Calculated properties

Q: What does DFT (r2SCAN) give for tetragonal strontium gold zinc germanide (Sr2Au4Zn3Ge) (P-4m2)?
A: The CIE L* is 88, the color coordinate a* is 0.00, the b* (CIELAB color) is 1 and the CIELAB chroma C* is 1.

Q: What does DFT (r2SCAN) give for RbNbNiS3 (P21/m)?
A: The CIE L* is 61, the color coordinate a* is 4, the b* (CIELAB color) is -1 and the CIELAB chroma C* is 4.

Q: What does DFT (r2SCAN) give for tetragonal titanium manganese germanide (Ti2MnGe2) (P4/mbm)?
A: The CIE L* is 75, the color coordinate a* is -1, the b* (CIELAB color) is 3 and the CIELAB chroma C* is 3.

Q: What does DFT (r2SCAN) give for Mg2Ag3Ga4 (C2/m)?
A: The CIE L* is 90, the color coordinate a* is 2, the b* (CIELAB color) is 0.00 and the CIELAB chroma C* is 2.

Task: estimate the DFT (r2SCAN) result for cubic palladium copper boride (Pd5Cu5B2) (F-43m).
Answer: CIE L* 81, color coordinate a* 2, b* (CIELAB color) 3 and CIELAB chroma C* 4

Q: What does DFT (r2SCAN) give for orthorhombic TiIrAu intermetallic (Cmcm)?
A: The CIE L* is 80, the color coordinate a* is -1, the b* (CIELAB color) is 1 and the CIELAB chroma C* is 1.

Q: What does DFT (r2SCAN) give for tetragonal Mn2CoRu intermetallic (P4/mmm)?
A: The CIE L* is 79, the color coordinate a* is -1, the b* (CIELAB color) is 0.00 and the CIELAB chroma C* is 1.

Q: What does DFT (r2SCAN) give for tetragonal copper gallium selenide (Cu3GaSe4) (I-42m)?
A: The CIE L* is 33, the color coordinate a* is 5, the b* (CIELAB color) is -23 and the CIELAB chroma C* is 23.

Task: estimate the r2SCAN+rVV10 result for cubic potassium ytterbium copper chloride (K2YbCuCl6) (Fm-3m).
Answer: CIE L* 33, color coordinate a* -1, b* (CIELAB color) -3 and CIELAB chroma C* 3

Q: What does DFT (r2SCAN) give for trigonal BaLaPd2Ga2 intermetallic (P-3m1)?
A: The CIE L* is 80, the color coordinate a* is 4, the b* (CIELAB color) is 24 and the CIELAB chroma C* is 24.

Task: estimate the DFT (r2SCAN) result for Zr4SnC2Te (P-6m2).
Answer: CIE L* 74, color coordinate a* -1, b* (CIELAB color) 4 and CIELAB chroma C* 4

Q: What does DFT (r2SCAN) give for Ti2RuAl (P4/mmm)?
A: The CIE L* is 79, the color coordinate a* is 0.00, the b* (CIELAB color) is 1 and the CIELAB chroma C* is 1.

Task: estimate the DFT (r2SCAN) result for tetragonal YSc2Zn2 intermetallic (P4/mbm).
Answer: CIE L* 76, color coordinate a* 3, b* (CIELAB color) 8 and CIELAB chroma C* 9

Q: What does DFT (r2SCAN) give for orthorhombic HfIrPt intermetallic (Cmcm)?
A: The CIE L* is 75, the color coordinate a* is 2, the b* (CIELAB color) is -2 and the CIELAB chroma C* is 3.

Q: What does DFT (r2SCAN) give for Zr6IrPt (I4/mmm)?
A: The CIE L* is 83, the color coordinate a* is 1, the b* (CIELAB color) is 7 and the CIELAB chroma C* is 7.

Q: What does DFT (r2SCAN) give for CaMgPtGa (Amm2)?
A: The CIE L* is 76, the color coordinate a* is 7, the b* (CIELAB color) is 0.00 and the CIELAB chroma C* is 7.